Calculated properties

crystal; system; method; remark; thermodynamic charge-state transition energy (-2/-3) measured from the valence band top of 4H-SiC [eV]; -2/-3 transition level below the CBM of 4H-SiC [eV]; (-2/-3) charge transition level above the a-SiO2 VBM [eV]; energy from the -2/-3 transition level up to the amorphous SiO2 CBM [eV]
Si vacancy near the SiO2/4H-SiC(1-100) interface; in 4H-SiC at 1.1 Å from interface 2, a (3C, 1O)-coordinated site; DFT-HSE06; "one site in one model; includes a wider rearrangement of the stack; its rebonding leaves an atom further out short of a bond; not converged with the cell's size; a broken-symmetry spin state; this method missed its lab check"; 2.85; 0.29; 5.34; 2.13